Simulation summary

Crystal & System & Functional & Remark & Adsorption energy of the intact molecule, negative when bound [eV] \\
\hline
amorphous SiO$_{2}$ with 4.1 OH/nm² & MoO2Cl2 adsorbed on a full inhibitor layer of benzotriazole (bound by benzotriazole + OH* → C6H4N3* + H2O; 2.1 per nm²), less one molecule per cell,, A = 1.45 nm² per cell & HSE06-D3(BJ)//r2SCAN+rVV10 & not checked against measurements; a better pose may have been missed; one patch of a glass that a learned potential made; the reference layer relaxed to a lower form; the slab has a lower form & -0.82 \\
Mo(110) (clean surface) & Mo(CO)6 adsorbed on a full inhibitor layer of CF3COOH (bound by CF3COOH → C2OF3* + O* + ½ H2; 3.9 per nm²), less one molecule per cell,, A = 1.54 nm² per cell & r2SCAN+rVV10 & not checked against measurements & -0.84 \\
W(110) (clean surface) & (cyclopentadienyl)tris(dimethylamido)hafnium adsorbed on a full inhibitor layer of isopropanol (bound by iPrOH → C3H7O* + ½ H2; 4.0 per nm²), less one molecule per cell,, A = 1.48 nm² per cell & r2SCAN+rVV10 & not checked against measurements & -0.76 \\
amorphous HfO$_{2}$ with 6.7 OH/nm² & tricarbonyl(trimethylenemethane)ruthenium adsorbed on a full inhibitor layer of acetic acid (bound by AcOH + OH* → C2H3O2* + H2O; 6.7 per nm²), A = 1.19 nm² per cell & r2SCAN+rVV10 & not checked against measurements; one patch of a glass that a learned potential made & -0.64 \\
β-Si3N4(0001) with 6.0 OH and 6.0 NH per nm² & tricarbonyl(1,3-cyclohexadiene)ruthenium adsorbed, 1.50 nm² cell & rev-vdW-DF2//r2SCAN+rVV10 & not checked against measurements; the slab has a lower form & -0.53 \\
amorphous Al$_{2}$O$_{3}$ with 7.2 OH/nm² & Mo(CO)6 adsorbed on a full inhibitor layer of hexanethiol (bound by HexSH + OH* → C6H13S* + H2O; 4.5 per nm²), less one molecule per cell,, A = 1.11 nm² per cell & optB88-vdW//r2SCAN+rVV10 & not checked against measurements; one patch of a glass that a learned potential made; the slab has a lower form & -0.73 \\
Ru(0001) (clean surface) & bis(ethylcyclopentadienyl)ruthenium adsorbed on a full inhibitor layer of butanal (bound by butanal → C4H7O* + ½ H2; 3.8 per nm²), less one molecule per cell,, A = 1.57 nm² per cell & rev-vdW-DF2//r2SCAN+rVV10 & not checked against measurements; the inhibitors move aside, over an unknown barrier & -0.82 \\
Pt(111) (clean surface) & aniline adsorbed, A = 1.07 nm² per cell & optB88-vdW//r2SCAN+rVV10 & not checked against measurements; its electronic state is in doubt & -2.00 \\
clean TiN(100) & MoF6 adsorbed on a full inhibitor layer of pyridine (bound by pyridine → C5H4N* + ½ H2; 4.5 per nm²), A = 1.78 nm² per cell & rev-vdW-DF2//r2SCAN+rVV10 & not checked against measurements; its electronic state is in doubt; the adsorbed precursor is ionized, so this holds only at about one per cell & -1.89 \\
Cu(111) (clean surface) & RuO4 adsorbed on a full inhibitor layer of HCOOH (bound by HCOOH → CHO2* + ½ H2; 6.7 per nm²), less one molecule per cell,, A = 1.48 nm² per cell & rev-vdW-DF2//r2SCAN+rVV10 & not checked against measurements & -1.74 \\
amorphous TiO$_{2}$ with 4.1 OH/nm² & bis(ethylcyclopentadienyl)ruthenium adsorbed on a full inhibitor layer of 3-hexyne (bound by hexyne + H* → C6H11*; 2.7 per nm²), less one molecule per cell,, A = 1.46 nm² per cell & rev-vdW-DF2//r2SCAN+rVV10 & not checked against measurements; one patch of a glass that a learned potential made & -0.95 \\